Calculated properties

formula & symmetry & method & result \\
\hline
Hg₂BeTe₃ & P3m1 & PET-MAD-S 1.6 (machine-learned potential) & heat of formation -0.23 eV per atom \\
H₂InBr₅ & P1 & MACE-MPA-0+D3(BJ) (machine-learned potential) & maximum phonon frequency at Γ (simulation cell) 2250 cm-1 \\
V2Pt3 & I4/mmm & PBEsol & elastic tensor component C33 439.8 GPa; elastic tensor component C44 139.1 GPa; Poisson's ratio from the Hill-averaged bulk and shear moduli 0.282; longitudinal sound velocity vl (polycrystalline) 5.270 km/s; transverse sound velocity vt of the polycrystalline aggregate 2.904 km/s; θD^el 399.6 K \\
Zr₂CSi & Pmc2₁ & PET-MAD-S 1.6 (machine-learned potential) & atomic volume 14.7 Å³ per atom \\